{"compound": "oxidised-Co model wurtzite CoO(0001) with 5.7 bridging OH per nm² relative to amorphous SiO2 with 4.1 OH per nm²", "system": "initial uptake of (1,3-cyclohexadiene)(p-cymene)ruthenium with no inhibitor, at 10 Pa precursor", "method": "transition-state theory on rev-vdW-DF2//r2SCAN+rVV10 (no better than guessing on published processes)", "remark": "this method missed its lab check on sticking probabilities; first steps on ideal surfaces, not a film's selectivity; one patch of a glass that a learned potential made; the limits are for a further step that takes 1 s or no time; the slab has a lower form; this approach missed its lab check on selectivity; this method nearly closes the oxide's gap; uptake on SiO2 may be too low; uptake on oxidised Co is rough", "lower limit of log10 of the uptake rate on oxidised Co over that on SiO2 (150 °C)": -6.9, "lower limit of log10 of the uptake rate on oxidised Co over that on SiO2 (250 °C)": -5.5, "lower limit of log10 of the uptake rate on oxidised Co over that on SiO2 (350 °C)": -4.6, "upper limit of log10 of the uptake rate on oxidised Co over that on SiO2 (150 °C)": 2.2, "upper limit of log10 of the uptake rate on oxidised Co over that on SiO2 (250 °C)": 4.4, "upper limit of log10 of the uptake rate on oxidised Co over that on SiO2 (350 °C)": 5.1}